First-principles data

Bi2Sb2Se3Te3, I(Te) center (site 2 of 3) in a sheet, site fraction 1/6 by GGA-PBE (remark: doubtful: it includes the strain energy of another functional's geometry) => substitution energy 0.1 eV
ScPb2TaO6 (space group Amm2), Bi substituting for Pb, 1 in 6 by GGA-PBE (remark: doubtful: it includes the strain energy of another functional's geometry) => substitution energy 1.6 eV
As3PTa4 (space group C2, monoclinic), Sb(As) center (site 2 of 2), site fraction 1/12 by GGA-PBEsol (remark: doubtful: it includes the strain energy of another functional's geometry) => substitution energy 1.7 eV
MoS3SeW (space group P3m1, trigonal), Sb(Mo) center, site fraction 1/4 by GGA-PBE (remark: doubtful: it includes the strain energy of another functional's geometry) => substitution energy 5.7 eV
spinel CdGa2O4 (space group Fd-3m), In substituting for Ga, 1 in 8 by PET-OMAD-S (machine-learned potential) => substitution energy 0.9 eV
GaIn3Se2Te2 (space group P3m1, trigonal), Bi(Te) center (site 1 of 2), site fraction 1/8 by PET-OMat-S+D3(BJ) (machine-learned potential) => substitution energy 1.4 eV
InMo6Se8 Chevrel phase, Br(Se) center (3-fold site), site fraction 1/16 by WC (remark: doubtful: it includes the strain energy of another functional's geometry) => substitution energy -0.6 eV
BiSb3Te6 (space group P1), I substituting for Te (site 3 of 6), 1 in 18 by PET-OMat-S+D3(BJ) (machine-learned potential) => substitution energy -0.4 eV
BrPRu2S2 (space group P2_1, monoclinic), Te(Br) center, site fraction 1/4 by LDA (remark: doubtful) => substitution energy 0.6 eV
Ge3Si7 (space group Cm), Ga substituting for Si (site 6 of 7), 1 in 21 by r²SCAN (remark: doubtful: it includes the strain energy of another functional's geometry) => substitution energy 0.5 eV
rock-salt NTh, Br(N) center, site fraction 1/16 by GGA-PBEsol (remark: doubtful) => substitution energy 2.9 eV
MoS4Ta (space group P-6m2, hexagonal), I(S) center (next to 3 Ta), site fraction 1/16 by SCAN (remark: doubtful: it includes the strain energy of another functional's geometry) => substitution energy 0.7 eV
Ge3Sn (space group P-3m1, trigonal), Sb(Ge) center (site 2 of 3), site fraction 1/24 by GGA-PBE (remark: doubtful: it includes the strain energy of another functional's geometry) => substitution energy 0.3 eV
NbSi2Ti (space group Immm, orthorhombic), Mo(Nb) center, site fraction 1/8 by PET-OMAD-S (machine-learned potential) => substitution energy 0.4 eV
C4HfNb2Ta (space group P4/mmm, tetragonal), Ti(Ta) center, site fraction 1/4 by PET-OMAD-S (machine-learned potential) => substitution energy -0.6 eV
BRh (space group P6_3/mmc, hexagonal), S(B) center, site fraction 1/16 by GGA-PBE (remark: doubtful: it includes the strain energy of another functional's geometry) => substitution energy 3.0 eV
Mo2Zr Laves phase, Hf(Zr) center, site fraction 1/8 by r²SCAN => substitution energy -0.1 eV
AlCHfNb (space group P-3m1, trigonal), N(C) center (next to 6 Nb), site fraction 1/8 by LDA (remark: doubtful: it includes the strain energy of another functional's geometry) => substitution energy -2.0 eV
BaSi6N8 (space group Imm2), S substituting for N (site 3 of 3), 1 in 16 by SevenNet-l3i5+D3(BJ) (machine-learned potential) => substitution energy 1.3 eV
PdNiZn2 (space group Pmmm), Cd substituting for Pd, 1 in 8 by GGA-PBE => substitution energy 1.5 eV
As3Hf2Si (space group P-4m2, tetragonal), P(As) center (8-fold site), site fraction 1/12 by r²SCAN => substitution energy -0.3 eV
AlO4Ta (space group I4_1md, tetragonal), Zn(Al) center, site fraction 1/6 by MACE-MPA-0+D3(BJ) (machine-learned potential) => substitution energy 5.2 eV
CdZnSeTe (space group P3m1), V substituting for Zn (next to 1 Se and 3 Te), 1 in 8 by GGA-PBE => substitution energy 1.4 eV
GeSe4Sn (space group P2/m, monoclinic), P(Se) center (next to 2 Ge and 1 Sn), site fraction 1/16 by r²SCAN (remark: doubtful: it includes the strain energy of another functional's geometry) => substitution energy 1.9 eV
Mg2Pb3S6Sn (space group P3m1, trigonal), Cl(S) center (site 2 of 6), site fraction 1/18 by GGA-PBE => substitution energy -0.3 eV
As2Li2Mg3Se (space group P4/mmm, tetragonal), Bi(Se) center, site fraction 1/4 by GGA-PBEsol => substitution energy 3.3 eV
BaCr2O6Sr (space group Fm-3m, cubic), W(Cr) center, site fraction 1/8 by GGA-PBEsol => substitution energy -2.3 eV
AlNbRu4Ti2 (space group R-3m, rhombohedral), Zn(Al) center, site fraction 1/4 by AM05 (remark: doubtful: it includes the strain energy of another functional's geometry) => substitution energy 1.4 eV
AgP2 (space group P2_1/c, monoclinic), Se(P) center (5-fold site), site fraction 1/16 by LDA (remark: doubtful: it includes the strain energy of another functional's geometry) => substitution energy 0.8 eV
AgAl4Co (space group R-3m, rhombohedral), Zn(Co) center, site fraction 1/4 by r²SCAN => substitution energy 0.6 eV
zinc-blende BiGa, Cd(Ga) center, site fraction 1/16 by MACE-MPA-0 (machine-learned potential) => substitution energy 0.2 eV
Al2Cu (space group P-3m1, trigonal), Li(Cu) center, in-plane biaxial strain of +2%, (0001) orientation (pseudocubic {111}), 1-in-9 substitution by GGA-PBE (remark: doubtful: it includes the strain energy of another functional's geometry) => substitution energy 0.1 eV